Ti3SiC2/AlSb(001) by r2SCAN with HSE06 band edges (remark: this method failed a lab check: a barrier's change between two contacts on one III–V crystal; this method failed a lab check: a barrier's change between two nitrides or other such compounds on Si or Ge) -> n-type SBH 0.90 eV, p-type SBH 0.67 eV
As substituting for Ge or Si at the C49-TiSi2(010)/Si0.5Ge0.5(001) interface, incorporated dose: 1.62x10^14 at/cm2 by HSE06 hybrid DFT (remark: an idealized interface; the same calculation in r2SCAN failed its lab check) -> ΔφBn, doped minus clean interface 0.12 eV
crystalline Cr3Au on amorphous Al2O3 by r2SCAN meta-GGA (remark: a learned potential made the glass; this method failed its lab check) -> effective gate work function φm,eff 4.042 eV
ZnSe(110) deposited on InGaAs2(112) [zincblende (110)] by HSE06 hybrid DFT (remark: not checked against measurements) -> ΔEv (ZnSe relative to InGaAs2) -0.99 eV, ΔEc (ZnSe relative to InGaAs2) 0.77 eV
AlxGa1−xSb (x = 0.5625)/InxGa1−xSb (x = 0.0625) heterojunction on a (001) In0.0625Ga0.9375Sb substrate by HSE06 with spin–orbit coupling -> ΔEc (In0.0625Ga0.9375Sb relative to Al0.5625Ga0.4375Sb) -0.492 eV, ΔEv (Al0.5625Ga0.4375Sb relative to In0.0625Ga0.9375Sb) -0.269 eV, theoretical bandgap of Al0.5625Ga0.4375Sb 1.239 eV, theoretical bandgap of In0.0625Ga0.9375Sb 0.478 eV
1L-CdI2/1L-MoSSe by HSE06 with r2SCAN's spin-orbit shift -> theoretical bandgap of MoSSe 1.938 eV, theoretical bandgap of CdI2 3.116 eV
Pnma CuSbS2(100) on I4/mmm Na2HgO2(001) by r2SCAN+rVV10 with HSE06 band edges -> ΔEv (CuSbS2 relative to Na2HgO2) 0.69 eV, ΔEc (CuSbS2 relative to Na2HgO2) -0.46 eV
MgxZn1−xO (x = 0.3125)/ZnO heterojunction on a (10−10) ZnO substrate by HSE06 with spin–orbit coupling (remark: this method failed a lab check: barrier for holes) -> ΔEv (Mg0.3125Zn0.6875O relative to ZnO) -0.252 eV